First-principles data

With PBEsol, we obtain for the point defect Clᵢ in w-aluminum nitride (charge +1) a separation of chlorine from its 2nd nearest neighbouring nitrogen atom of 2.23 angstrom and a k_stretch(Cl–N) for the 2nd closest N atom to Cl of 4.0 eV/Å².